Calculated properties

Formula & Space group & System & Method & Remark & Result \\
\hline
TaRhCa$_2$O$_6$ & P2$_1$/c, no. 14 & CB electrons & HSE06 with spin–orbit coupling & - & Seebeck coefficient at 900 K and a carrier concentration of 1e+18 cm⁻³ -745 μV K⁻¹; Seebeck coefficient at 900 K and a carrier concentration of 1e+19 cm⁻³ -547 μV K⁻¹; Seebeck coefficient at 900 K and a carrier concentration of 1e+20 cm⁻³ -349 μV K⁻¹; Seebeck coefficient at 900 K and a carrier concentration of 1e+21 cm⁻³ -158 μV K⁻¹ \\
sodalite-type Al$_6$Ca$_4$O$_{12}$S & I-43m, no. 217 & p-type carriers & HSE06 with spin–orbit coupling & The holes are so heavy that they may hop rather than move in bands, which the calculation assumes & (S²σ/τ)_max at T = 300 K 0.30 ×10¹⁰ W/(m K² s); (S²σ/τ)_max at T = 600 K 0.18 ×10¹⁰ W/(m K² s); (S²σ/τ)_max at T = 900 K 0.13 ×10¹⁰ W/(m K² s) \\